DFT results

formula  system  method  remark  infrared intensity (per cell, field normal to the surface) [km/mol]
clean Ru(0001) surface  band of the skeletal bend at N bonded to two C and Ta (mixed with the Ta-N stretch of N bonded to two C and Ta; rock of CH3 bonded to N; one mode per cell) at the reacting site after the step Ta(NMe2)5 → Ta(NMe2)4* + NMe2*, 1.0 nm² cell  r2SCAN+rVV10  not checked against measurements; the product may have lower forms  7.8